First-principles data

Q: What does r2SCAN+rVV10 give for C<sub>12</sub>H<sub>16</sub>CuN<sub>2</sub>O<sub>8</sub> in P-1, no. 2?
A: The density of states effective mass for electrons is 9.2 mₑ, the effective conduction band density of states (300 K) is 7e+20 per cm³, the energy offset of the next same-spin conduction band is 0.71 eV, the separation between the spin-up and spin-down conduction band minima is 0.68 eV, the m<sub>h</sub>* is 22 mₑ and the hole DOS mass m<sub>dh</sub> is 8.3 mₑ.